Ba2SrInO (P4/mmm) was studied in HSE, where its density of states within about 0.4 eV of the Fermi energy equals 0.482 states/eV per atom.

Within PBEsol+D3, a P_{S} center in Cu2HgSnS2Se2 (C2) (1/8 substitution) (remark: doubtful: it includes the strain energy of another functional's geometry) is found to have an energy of substitution of 1.12 eV.

Within HSE, a neutral Co_{Ir} center in Fe4IrCoSi2 (P-4m2) (periodic cell with 32 atoms) is found to have a density of states within about 0.4 eV of the Fermi energy of 0.276 states/eV per atom, a near-EF spin polarization of 2.74 %, a total spin moment per cell of 48.07 μB and a largest local magnetic moment (spin contribution) of 3.169 μB.

Within GGA-PBEsol, NbSn2(001) (I4/mmm) (4.6-Å-thick slab) is found to have a density of states within about 0.2 eV of the Fermi energy of 1.254 states/eV per atom.

Within MS2, a Sb_{Te} center (site 1 of 2) in W2SSeTe2 (P3m1) (25% Sb doping) (remark: doubtful) is found to have a total spin moment per cell of 0.232 μB and a largest local magnetic moment (spin contribution) of 0.101 μB.

Within optPBE-vdW, Mg5Pt6In(001) (Immm) (6.3-Å-thick slab) is found to have a density of states within about 0.2 eV of the Fermi energy of 0.423 states/eV per atom.

Within DFT-LDA, a neutral V_{S} center in MgCdSTe (Pmm2) (relative to the pure elements, supercell of 32 atoms) is found to have an energy of formation of 3.29 eV.

Ta5V2C7 (R-3m) was studied in DFT-LDA (remark: doubtful: it includes the strain energy of another functional's geometry), where its formation energy from the elements equals -0.65 eV atom⁻¹.

A neutral V_{S} center (site 6 of 6) in Mg3Pb5S8 (Amm2) (relative to the pure elements, supercell of 32 atoms) was studied in r²SCAN, where its energy of formation equals 2.83 eV.

Within DFT-LDA, a (11-20) film of FePt2Au (about 8 Å thick, with Ag for the outermost Au) is found to have a density of states within about 0.2 eV of the Fermi energy of 0.787 states/eV per atom, a near-EF spin polarization of -36.33 % and a largest local magnetic moment (spin contribution) of 3.115 μB.

Within r²SCAN, Ba2PtPdGa6 (R-3m) is found to have a length of lattice vector a of 6.584 Å and a c-axis lattice parameter of 17.91 Å.

The (11-20) surface of In2Al3P4Sb (R3m) (4.1 Å film) was studied in PET-MAD-S 1.6 (machine-learned potential), where its E_surf equals 0.60 J m-2.